(110)-oriented VTa2C3 surface (No. 139), 6.6 Å thick by PBE → mean distance to the nearest neighbour 2.105 Å, distance between the film's outermost nuclei 4.563 Å, shortest distance between two atoms 1.969 Å
BiSb3Te6 (No. 6), two-dimensional structure, N = 2 layers by PBE+D3(BJ) → mean distance to the nearest neighbour 3.025 Å, height between the outermost atoms 17.52 Å, mean spacing of the layers 10.07 Å
SrVN2 (P21/c), (010) surface, 3.7 Å film by PBEsol → mean distance to the nearest neighbour 2.037 Å, distance between the film's outermost nuclei 2.165 Å, shortest distance between two atoms 1.882 Å
VSn2S6 (C2/m), sheet, 2 layers by PBE+D3(BJ) (remark: doubtful: the cells may differ in a second way, such as a distortion that only some of them made, so their differences needn't come from the stated change) → mean distance to the nearest neighbour 2.453 Å
(001)-oriented rutile RuO2 surface, 10.8 Å thick by PBEsol → mean distance to the nearest neighbour 1.895 Å, distance between the film's outermost nuclei 9.109 Å, shortest distance between two atoms 1.822 Å
PdBiSb (P-1), (010) surface, 10.9 Å film by PBE → mean distance to the nearest neighbour 2.767 Å, distance between the film's outermost nuclei 8.595 Å, shortest distance between two atoms 2.712 Å
ordered PbSnS1.5Se1.5 (No. 12), two-dimensional structure, 1L nanosheet by PBE+D3(BJ) → mean distance to the nearest neighbour 2.687 Å, height between the outermost atoms 6.632 Å, lattice constant a 3.979 Å, lattice constant b 6.987 Å
(100)-oriented SnO2 surface (No. 87), 10.7 Å thick by PBEsol → mean distance to the nearest neighbour 2.036 Å, distance between the film's outermost nuclei 10.32 Å, shortest distance between two atoms 1.992 Å
(11-20)-oriented GaInS3 surface (No. 161), 9.7 Å thick by PBE → mean distance to the nearest neighbour 2.353 Å, distance between the film's outermost nuclei 9.528 Å, shortest distance between two atoms 2.252 Å
(001)-oriented B20 CoSi surface, 6.6 Å thick by PBE → mean distance to the nearest neighbour 2.306 Å, distance between the film's outermost nuclei 5.116 Å, shortest distance between two atoms 2.288 Å
(110)-oriented MgO surface (No. 225), 10.5 Å thick by PBE → mean distance to the nearest neighbour 2.066 Å, distance between the film's outermost nuclei 8.927 Å, shortest distance between two atoms 2.019 Å
(110)-oriented GeSe2 surface (No. 122), 10.7 Å thick by PBE → mean distance to the nearest neighbour 2.336 Å, distance between the film's outermost nuclei 10.79 Å, shortest distance between two atoms 2.178 Å
(001)-oriented B1 SnC surface, 11.9 Å thick by PBEsol → mean distance to the nearest neighbour 2.337 Å, distance between the film's outermost nuclei 9.431 Å, shortest distance between two atoms 2.317 Å
ZrSiO4 (I-4m2), (100) surface, 3.7 Å film by PBEsol → mean distance to the nearest neighbour 1.764 Å, distance between the film's outermost nuclei 2.601 Å, shortest distance between two atoms 1.672 Å
(100)-oriented Ca2As surface (No. 139), 9.2 Å thick by PBE → mean distance to the nearest neighbour 2.969 Å, distance between the film's outermost nuclei 8.212 Å, shortest distance between two atoms 2.801 Å
(010)-oriented Cr3Ti3S surface (No. 8), 11.4 Å thick by LDA (remark: doubtful) → mean distance to the nearest neighbour 2.310 Å, distance between the film's outermost nuclei 10.17 Å, shortest distance between two atoms 2.215 Å
(10-10)-oriented ordered Sc0.5Ga0.5N surface (No. 166), 5.4 Å thick by PBEsol → mean distance to the nearest neighbour 1.926 Å, distance between the film's outermost nuclei 7.714 Å, shortest distance between two atoms 1.837 Å
GaSe (P-6m2), sheet, 2 layers by PBE+D3(BJ) → mean distance to the nearest neighbour 2.461 Å, height between the outermost atoms 12.76 Å, mean spacing of the layers 7.949 Å
(010)-oriented double perovskite TiLa2MgO6 surface, 5.6 Å thick by PBEsol → mean distance to the nearest neighbour 1.993 Å, distance between the film's outermost nuclei 4.762 Å, shortest distance between two atoms 1.827 Å
Pt2GeSi (P21), (001) surface, 16.3 Å film by PBEsol → mean distance to the nearest neighbour 2.422 Å, distance between the film's outermost nuclei 14.18 Å, shortest distance between two atoms 2.395 Å
(010)-oriented CrVAs2 surface (No. 26), 12.3 Å thick by PBEsol → mean distance to the nearest neighbour 2.359 Å, distance between the film's outermost nuclei 10.55 Å, shortest distance between two atoms 2.286 Å
(001)-oriented B20-type MnGe surface, 4.7 Å thick by PBEsol → mean distance to the nearest neighbour 2.377 Å, distance between the film's outermost nuclei 3.046 Å, shortest distance between two atoms 2.329 Å
MoSeTe (No. 164), two-dimensional structure, N = 3 layers by rev-vdW-DF2 → mean distance to the nearest neighbour 2.612 Å, height between the outermost atoms 17.12 Å, mean spacing of the layers 6.812 Å
(001)-oriented MnS2 surface (No. 205), 5.5 Å thick by PBE → mean distance to the nearest neighbour 2.241 Å, distance between the film's outermost nuclei 4.334 Å, shortest distance between two atoms 2.232 Å
IrPtGeSi (Pmn21), (100) surface, 10.8 Å film by r2SCAN → mean distance to the nearest neighbour 2.393 Å, distance between the film's outermost nuclei 9.303 Å, shortest distance between two atoms 2.295 Å
TaSiC2 (R3m), (11-20) surface, 9.6 Å film by PBEsol → mean distance to the nearest neighbour 1.909 Å, distance between the film's outermost nuclei 8.183 Å, shortest distance between two atoms 1.809 Å
TaPO5, (100) slab, slab thickness of about 10 Å, indexed in the ordered cell, O atoms nearest the surface replaced with S by PBEsol → mean distance to the nearest neighbour 1.685 Å, height between the outermost atoms 10.10 Å, distance from a replaced site to the nearest atom of the rest of the film 1.916 Å
(110)-oriented Heusler SnMnNi2 surface (No. 225), 4.3 Å thick by PBE → mean distance to the nearest neighbour 2.516 Å, distance between the film's outermost nuclei 2.662 Å, shortest distance between two atoms 2.469 Å
trigonal Te (P3121), (10-11) surface, 5.3 Å film by PBE → mean distance to the nearest neighbour 2.726 Å, distance between the film's outermost nuclei 6.214 Å, shortest distance between two atoms 2.624 Å
PdZnAl, (110) film, about 8 Å thick, with Hg for the outermost Zn by PBEsol → mean distance to the nearest neighbour 2.531 Å, height between the outermost atoms 7.816 Å, distance from a replaced site to the nearest atom of the rest of the film 2.737 Å
(10-10)-oriented CrTiC2 surface (No. 166), 5.1 Å thick by PBE (remark: doubtful) → mean distance to the nearest neighbour 1.905 Å, distance between the film's outermost nuclei 4.522 Å, shortest distance between two atoms 1.780 Å
(010)-oriented Sn8AuPd surface (No. 21), 17.4 Å thick by PBEsol → mean distance to the nearest neighbour 2.773 Å, distance between the film's outermost nuclei 14.28 Å, shortest distance between two atoms 2.727 Å